- Rb2SrPaTe4 [P2/m]: r2SCAN+rVV10 size of the spin moment per protactinium atom with spin-orbit interaction included 0.97 μ_B